Simulation summary

[transition-state theory on r2SCAN+rVV10] bare Ru(0001), reaction [C11H19O2]* + Hf(NMe2)4 → NMe2* + [C11H19O2]Hf(NMe2)3* (Hf(NMe2)4 = tetrakis(dimethylamido)hafnium) at a full inhibitor layer of 2,2,6,6-tetramethyl-3,5-heptanedione (enol) (bound by Hthd → C11H19O2* + ½ H2; 1.9 per nm²), 1.57 nm² cell, gas at 10 Pa (remark: not checked against measurements; from a constrained structure, not a true saddle; with estimated vibrations): log10 A (s⁻¹), reaction from the adsorbed state, 250 °C = 8.6, log10(k/s⁻¹) from the adsorbed state at 250 °C = -20.1
[PBE0-D3(BJ)] gas-phase reaction ScCl3(PH3) → ScCl3 + PH3 (remark: not checked against measurements): bond dissociation enthalpy at 298 K = 92.1 kJ mol⁻¹, ΔrS(298 K, 1 bar) = 134 J/(mol K)
[LDA + Kubo-Greenwood on PBEsol geometries] orthorhombic nickel silicide (Ni2Si) [Pnma], nickel atoms randomly occupying silicon lattice sites, 9% of Si sites, equivalent to 3.1 per 100 total lattice sites, no thermal vibrations, isotropic average (remark: not checked against measurements): residual electrical resistivity = 60.1 μΩ cm, residual electrical resistivity normalized by defect concentration = 19 μΩ cm per % of sites
[HISS] alpha-GaN, Rh-on-Ga substitution, spin state with total moment 1 μB for defect charge +1 and 2 μB for defect charge 0 (remark: such barriers missed their lab check, and real ones can be far lower): Marcus-theory energy barrier to electron capture, initial charge +1 = 1.23 eV, Marcus barrier height for hole trapping at the defect with charge 0 = 0.27 eV
[r2SCAN+rVV10//rev-vdW-DF2] the reaction TiCl* → Ti* + Cl* on Si-terminated C54-TiSi2(111) (remark: this method puts whole depositions too far uphill): energy change of the surface reaction, each species adsorbed on its own = 1.09 eV
[DFT-r2SCAN] NiBe [Pm-3m] (remark: the lattice has imaginary phonons at 295 K in one or more functionals): a-axis lattice constant = 2.588 Å [measured: a = 2.616 Å (CsCl type)]
[r2SCAN+rVV10] a free-standing (001) film of 6 cation layers cut from anatase (I41/amd) TiO2, 2×2 cell, with 3 HF taken up on each face per 57 Å² cell (remark: not checked against measurements): ⟨q_Bader⟩ of cations in cation layer 1 (surface layer = 1, average of both faces) = 2.37 e, ⟨q_Bader⟩ of cations in cation layer 2 (surface layer = 1, average of both faces) = 2.36 e, ⟨q_Bader⟩ of cations in cation layer 3 (surface layer = 1, average of both faces) = 2.36 e
[ωB97M-V/SMD//B3LYP-D4 with no outer waters] aqueous [Y(OH)2(H2O)5]⁺, capped octahedral, singlet: HOMO energy = -10.219 eV, lowest unoccupied molecular orbital (LUMO) energy (state may be diffuse) = 0.400 eV, gas-to-solution transfer energy (continuum solvent model) = -453.5 kJ mol⁻¹, dipole moment about the center of mass = 14.71 D